Within r²SCAN+SOC, tetragonal Rh8Ti (110) (I4/mmm) (17.1 Å thick) (remark: doubtful: it includes the strain energy of another functional's geometry) is found to have a surface energy σ of 2.41 J/m2.
MgZnHg2SeTe3 (Pmm2) was studied in GAM, where its Voigt–Reuss–Hill shear modulus equals 14.22 GPa, its isotropic Young's modulus in the Voigt–Reuss–Hill (VRH) scheme equals 37.01 GPa, its ω_max(Γ) of the simulation cell equals 229.8 cm^-1, its MgZn3SeTe3–MgHg3SeTe3 mixing energy (Pmm2 endmembers as reference) equals 7.391 meV/atom, its Poisson's ratio (Voigt–Reuss–Hill average) equals 0.302 and its longitudinal wave velocity of the polycrystalline aggregate equals 2.951 km s⁻¹.
Within HISS, tetragonal Fe2YGe2 (100) (I4/mmm) (7.9 Å thick) is found to have a total magnetic moment per atom of 1.05 μB per atom.
Within HSE12, orthorhombic HgCu2GeSe2Te2 (110) (Fmm2) (6.0 Å thick) is found to have a theoretical bandgap energy of 1.47 eV.